Formula	Symmetry	Method	Remark	Net magnetic moment [μB per atom]
SbS	Pbcn	r2SCAN+D4	-	0.00
La3TeS2	P-3m1	r2SCAN	-	0.00
6H-perovskite Ba3CoIr2O9	-	r2SCAN	-	0.47
Au2HgS3SiTe	Cm, #8	r2SCAN+rVV10	-	0.00
murdochite-type MnNi6O8	Fm-3m, #225	r2SCAN	the magnetic order is undecided	0.20
B6Ba6CaHfO18	R-3, #148	r2SCAN	-	0.00
Cd4GeSe6	Cc	r2SCAN+rVV10	-	0.00
Ca2O7V2	C2/m, #12	HSE06	-	0.00
BaInZn	C2/m, #12	r2SCAN	-	0.00
Ag2HgSnSeS3	P1	r2SCAN+rVV10	-	0.00
BiCu3S3	P212121	r2SCAN	-	0.00
BaGe3O9Si	P-6c2, #188	r2SCAN	-	0.00
Y2PtGe	P21/m	PBEsol	-	0.00
LiMg6GaO8	Fm-3m	r2SCAN	-	0.00
AlTe	I4/mmm	r2SCAN+rVV10	-	0.00
ordered InAs0.75P0.25	P-43m, #215	r2SCAN	-	0.00
Sr11CaCo6Si12O42	P1	r2SCAN+U	-	0.00
Cu2ZnGeSe4	I-4	HSE06+D3	-	0.00
Rh2Te2Y5	Cmce, #64	r2SCAN	the magnetic order is undecided	0.11
Zr2TcCo	Fm-3m	r2SCAN	-	0.00
RbScO2	R-3m	r2SCAN	-	0.00
PtS	P42/mmc	r2SCAN	-	0.00
Ca5FeSi6O18	P-1	r2SCAN	the magnetic order is undecided	0.13
LuNiGe2	Immm	r2SCAN	-	0.00
Ag7Sn	Fm-3m	r2SCAN+rVV10	-	0.00
Ba2IrO5	Pnma, #62	r2SCAN	-	0.00
CsCl-type AuTm	Pm-3m, #221	r2SCAN	4f moments left out	0.00
ordered Sr0.875Ca0.125Ta2O6	Cm, #8	r2SCANh	-	0.00
CaNiSn3	Cmmm, #65	r2SCAN	-	0.00
Sb3Se6Tb	P21/m, #11	r2SCAN+rVV10	4f moments left out	0.00
CsBiF6	R-3	r2SCAN+rVV10	-	0.00
CoHfZn	Cmcm, #63	r2SCAN	-	0.00